According to rev-vdW-DF2, the band of the O-H stretch of hydrogen-bonded OH bonded to two Hf (the lower in wavenumber of 2 such; one mode per cell) at the reacting site after the step O-H* + (O)2HfCl2* → (O)3HfCl* + HCl (earlier: HfCl4 binds at O-H and loses Cl as HCl, then the grafted group loses Cl as HCl to another O-H; one surface proton had also moved) on hydroxylated m-HfO2(001) surface at a bridging OH coverage of 7.6 nm⁻² (1.1 nm² surface cell) (remark: not checked against measurements; the product may have lower forms) has a per-cell infrared absorption intensity for light polarized normal to the surface of 2.8 km/mol.
At the GGA-PBEsol level, the band of the C-C stretch of CH bonded to two C (mixed with the bend of CH bonded to two C; 2 modes per cell) at the reacting site after the step Si-H* + Ir(acac)3 → Si-Ir(acac)2* + Hacac on Si(100)-(2×1) with the dangling bond of each dimer atom saturated by H (1.2 nm² surface cell) (remark: not checked against measurements; the product may have lower forms) shows a per-cell infrared absorption intensity for light polarized normal to the surface of 1.0 km/mol.
According to GGA-PBEsol, the band of the Si-O stretch of OH bonded to Si (the higher in wavenumber of 2 such; 3 modes per cell) at the reacting site before the step O-H* + HfCl4 → O-HfCl3* + HCl on α-quartz SiO2(10-10) with 7.6 vicinal silanols per nm² (1.3 nm² surface cell) (remark: not checked against measurements) has a per-cell infrared absorption intensity for light polarized normal to the surface of 270 km/mol.
According to rev-vdW-DF2, the band of the antisymmetric Mo-O stretch of O bonded to Mo (one mode per cell) at the reacting site after the step Ge-H* + MoO2Cl2 → Ge-MoO2Cl* + HCl on Ge(111):H with one H on every atop site (1.2 nm² surface cell) (remark: not checked against measurements; the product may have lower forms) has a per-cell infrared absorption intensity for light polarized normal to the surface of 0.0 km/mol.
According to r2SCAN+rVV10, the band of the bend of OH bonded to Ga and In (the 4th highest in wavenumber of 4 such; one mode per cell) at the reacting site before the step O-H* + MoO2Cl2 → O-MoO2Cl* + HCl on a-InGaZnO4 terminated by OH at an areal density of 6.9 nm⁻² (1.2 nm² surface cell) (remark: not checked against measurements; one small patch, and a learned potential made the glass; less sure, as it couples to atoms that were held) has a per-cell infrared absorption intensity for light polarized normal to the surface of 19 km/mol.
At the GGA-PBEsol level, the band of the bend of CH bonded to two C and Mo (mixed with the bend of CH bonded to two C and two Mo; the 3rd highest in wavenumber of 6 such; 2 modes per cell) at the reacting site after the step aniline → NHPh* + H* (aniline dissociates at a bond to H) on pristine Mo(110) (1.1 nm² surface cell) (remark: not checked against measurements; the product may have lower forms) shows a per-cell infrared absorption intensity for light polarized normal to the surface of 0.1 km/mol.
According to rev-vdW-DF2, the band of the antisymmetric C-H stretch of CH3 bonded to Al (10 modes per cell) at the reacting site after the step O-SiMe3* + Al2Me6 → O-Al2Me5* + SiMe4 (earlier: SiMe3(NMe2) binds at O-H and loses NMe2 as HNMe2) on hydroxylated α-Al2O3(0001), with 15.3 bridging OH per nm² (1.4 nm² cell) (remark: not checked against measurements; the product may have lower forms) has a per-cell infrared absorption intensity for light polarized normal to the surface of 29 km/mol.
According to r2SCAN+rVV10, the band of the C-H stretch of CH bonded to two C and O (one mode per cell) at the reacting site after the step AlMe2(OiPr) → AlMe(OiPr)* + Me* on bare Ru(0001) (1.0 nm² cell) (remark: not checked against measurements; the product may have lower forms) has a per-cell infrared absorption intensity for light polarized normal to the surface of 3.7 km/mol.
At the GGA-PBEsol level, the band of the skeletal bend at Si bonded to three C and O (mixed with the antisymmetric Ga-O stretch of O bonded to two Ga and Si; skeletal bend at N bonded to two C and two Ga; one mode per cell) at the reacting site after the step SiMe3(NMe2) → SiMe3* + NMe2* on pristine β-Ga2O3(010) (1.4 nm² surface cell) (remark: not checked against measurements; the product may have lower forms) shows a per-cell infrared absorption intensity for light polarized normal to the surface of 0.0 km/mol.
At the GGA-PBEsol level, the band of the N-H stretch of weakly hydrogen-bonded NH bonded to two Si (2 modes per cell) at the reacting site before the step N-H* + SiCl4 → N-SiCl3* + HCl on β-Si3N4(0001) with NH2 and NH coverages of 6.0 and 6.0 nm⁻² (1.5 nm² surface cell) (remark: not checked against measurements; rough, from few k-points) shows an absolute IR intensity A per cell (E ∥ surface, both directions summed) of 850 km/mol.
According to GGA-PBEsol, the band of the symmetric Si-C stretch of CH3 bonded to Si (one mode per cell) at the reacting site after the step O-H* + SiMe3(NMe2) → O-SiMe3* + HNMe2 on TiN(111) capped by a complete O layer occupying the sites the next N layer would take, one O in three bearing H (0.9 nm² surface cell) (remark: not checked against measurements; an idealized termination; the product may have lower forms) has a per-cell infrared absorption intensity for light polarized normal to the surface of 2.9 km/mol.
According to GGA-PBEsol, the band of the O-H stretch of weakly hydrogen-bonded OH bonded to three La (the lower in wavenumber of 2 such; one mode per cell) at the reacting site before the step O-H* + HfCl4 → O-HfCl3* + HCl on hydroxylated h-La2O3(0001) slab carrying 10.0 OH groups per nm² (1.2 nm² surface cell) (remark: not checked against measurements; one of several forms of this termination) has a per-cell infrared absorption intensity for light polarized normal to the surface of 4.6 km/mol.
According to GGA-PBEsol, the band of the symmetric Ru-O stretch of O bonded to three Cu and Ru (mixed with the antisymmetric Cu-O stretch of O bonded to three Cu and Ru; one mode per cell) at the reacting site after the step RuO4 → RuO3* + O* on bare Cu(111) (0.9 nm² cell) (remark: not checked against measurements; the product may have lower forms) has a per-cell infrared absorption intensity for light polarized normal to the surface of 1.7 km/mol.
At the GGA-PBEsol level, the band of the Hf-N stretch of N bonded to two C and Hf (mixed with the rock of CH3 bonded to N; one mode per cell) at the reacting site after the step Hf(NMe2)4 → Hf(NMe2)3* + NMe2* on pristine Ir(111) (1.0 nm² surface cell) (remark: not checked against measurements; the product may have lower forms) shows a per-cell infrared absorption intensity for light polarized normal to the surface of 6.7 km/mol.
At the rev-vdW-DF2 level, the band of the Ru-C stretch of C bonded to O, Ru and two W (mixed with the symmetric W-C stretch of C bonded to O, Ru and two W; the higher in wavenumber of 2 such; one mode per cell) at the reacting site after the step Ru(dmbd)(CO)3 → Ru(dmbd)(CO)2* + CO* (dmbd = 2,3-dimethylbutadiene) on pristine W(110) (1.1 nm² surface cell) (remark: not checked against measurements; the product may have lower forms) shows a per-cell infrared absorption intensity for light polarized normal to the surface of 0.5 km/mol.
According to GGA-PBEsol, the band of the Si-O stretch of OH bonded to Mo and Si (2 modes per cell) at the reacting site after the step O-H* + MoO2Cl2 → O-MoO2Cl* + HCl on 4H-SiC(0001), with one OH on each top Si atom (1.0 nm² cell) (remark: not checked against measurements; an idealized termination; the product may have lower forms) has a per-cell infrared absorption intensity for light polarized normal to the surface of 16 km/mol.